a shorted capacitor of polar (Pca21) Hf0.5Zr0.5O2 (001) between RuAl(110) electrodes, 8 cation planes thick, ordered alloy, CsCl-type RuAl strained to fit the film, abrupt single-domain model, polarization counted from cubic fluorite, planes counted from the interface that the polarization points away from by r²SCAN+rVV10 (remark: not checked against measurements) => mean cation Bader charge q_Bader in cation plane 7 2.66 e, mean cation Bader charge q_Bader in cation plane 8 2.34 e
a-In–Ga–Zn–O with cation ratio In:Ga:Zn = 4:2:3, In atom (bonded to 5 O; 3.80 Å from the defect) at an O vacancy (charge 0; the missing O was bonded to 3 In; nearest metals In at 1.5 Å, In at 2.1 Å, In at 2.5 Å, Zn at 2.8 Å and Zn at 3.3 Å) by HSE06 on r²SCAN geometries (remark: such values missed their lab check, which had only other elements; a learned potential made the glass) => ¹¹⁵In C_Q -246 MHz
O_i defect in a TaN(001)/a-SiO2/TaN(001) capacitor stack with an added O areal density of 4.0 nm⁻², 3.3 Å inside the electrode from interface 1, 8.0×10¹³ per cm² by hybrid DFT (HSE06) (remark: one site in one model; only its sign was checked against measurements) => ΔΦ_B,n (> 0 when the effective work function increases) -0.42 eV
H-transfer step from adsorbed SiH2CH3 to the Ni(111) surface, SiH2CH3* → SiHCH3* + H* by rev-vdW-DF2 (remark: not checked against measurements) => energy of reaction with all species adsorbed separately -0.32 eV
β-Si3N4(0001) with 6.0 NH2 and 6.0 NH per nm², etch step (*N)SiF3 + HF(g) + HF(g) → *NH + HF(g) + SiF4(g) (HF breaking the last Si-N back bond, with a second HF as the proton's relay; once the site has reacted with 2 HF; the site also has a dative bond), 1.50 nm² cell by r²SCAN+rVV10 (remark: the reference surface relaxed to a lower form; the saddle covers only a later part of the step) => silicon-fluorine distance in the transition-state geometry, for the bond that forms 2.02 Å, fluorine-hydrogen distance in the transition-state geometry, for the bond that forms 1.55 Å, nitrogen-hydrogen distance in the transition-state geometry, for the bond that forms 2.13 Å, F–H distance at the saddle point, shorter of two bonds broken by the reaction 0.96 Å, r‡(F-H), longer of two cleaved bonds 0.96 Å, silicon-nitrogen distance in the transition-state geometry, for the bond that breaks 1.93 Å
hydroxylated rutile SnO2(110), with 4.7 terminal OH and 4.7 bridging OH per nm², surface O atom (bonded to 3 Sn; 1.8 Å below the surface's top heavy atom; one of 6 alike) by PBEsol ΔSCF on r²SCAN+rVV10 geometries (remark: its lab check passed, but had no case like this) => O 1s XPS binding energy on the vacuum scale with single-line experimental calibration 536.26 eV, O 1s CLS relative to the substrate component 0.32 eV
Mo + Ba system (two neutral atoms in free space), lowest electronic state found, spin-unrestricted by scalar-relativistic r²SCAN => ⟨S²⟩(R = 0.35 Å) 2.01, ⟨S²⟩(R = 0.4 Å) 2.01, ⟨S²⟩(R = 0.45 Å) 2.01, ⟨S²⟩(R = 0.5 Å) 2.01, ⟨S²⟩(R = 0.6 Å) 2.00, ⟨S²⟩(R = 0.7 Å) 6.07
α-quartz SiO2 [P3_221], Re_Si center, charge -1, spin 2, about C2 symmetry, nucleus: O with 1 Si at 1.58 Å and 1 Re at 1.97 Å, 1.97 Å from the atom with the most spin, mean of 2 alike by hybrid DFT (HSE06) (remark: the ground state is unsure) => ¹⁷O principal hyperfine coupling constant (smallest in magnitude) 0.55 MHz, intermediate-magnitude principal value of the ¹⁷O hyperfine tensor -4.60 MHz, largest-magnitude principal value of the ¹⁷O hyperfine tensor -9.38 MHz, A_iso^core(¹⁷O) 3.43 MHz
monoclinic (P21/c) ZrO2 with S on 3.12% of the anion sites, stress-free, Zr32O62S2 cell by DFT (LDA) => tr(ε^S)/3 (static, relative) 20.8, lowest principal static dielectric constant at constant strain 17.0, intermediate principal static dielectric constant (strain-clamped) 21.5, largest principal static dielectric constant at fixed strain 23.8
gaseous Se(vinyl)Cl, name: chloro(vinyl)selenium by ωB97M-V//ωB97X-D3(BJ) (remark: not checked against measurements; spin-contaminated) => VDE (anion) 3.12 eV
chlorine-modified amorphous HfO2 in which 6.7 out of 6.7 OH per nm² have been substituted by Cl, 1.20 nm² cell by r²SCAN+rVV10 (remark: a rebuilt layer, which a real surface needn't reach; one patch of a glass that a learned potential made) => back-bond scission count per cell 2
RuAl (CsCl structure) Σ3 (111)[1-10] STGB containing Co substituted for Ru, 6.49 solute atoms per nm² by DFT (r2SCAN) (remark: the functionals differ on the solute's moment) => Co dopant magnetic moment 1.21 μB